Computed values

GGA-PBEsol gives the (11-20) face of wurtzite gallium antimonide (6.5 Å film) an E$_{vac}$ − E$_{VBM}$ of 4.95 eV. In the lab, GaSb (F-43m) shows an ionisation energy of 4.71 eV (photothreshold).